Ga2CuSe3I in Cm, No. 8 by r2SCAN+rVV10 → volume 24.9 Å³/atom
CdTi3B4 in R-3m, No. 166, compare: mixture by BEEF-vdW against the same mixture → energy in BEEF-vdW above the mixture of its competing phases 32 meV per atom
K2ZrB2O6 in R-3m, No. 166 by r2SCAN meta-GGA → static permittivity 9.0
Ag2Y in I4/mmm, No. 139 by r2SCAN meta-GGA → volume 21.2 Å³/atom